Calculations on H2 adsorbed on amorphous SiO$_{2}$ slab with a surface OH density of 4.1 nm⁻² after a single ligand exchange between (NtBu)2(NMe2)2Mo and O-H* giving O-Mo(NtBu)2(NMe2)* and Me2NH (1.45 nm² cell) with r2SCAN+rVV10 (remark: one patch of a glass that a learned potential made; the slab has a lower form) yield a difference in cell dipole moment, after minus before adsorption (positive if its positive end points outward) of -0.01 e Å, a ΔZPE for adsorption of 0.05 eV and a molar entropy of adsorption (harmonic) at 250 °C and 1 bar of -67 J/(mol K).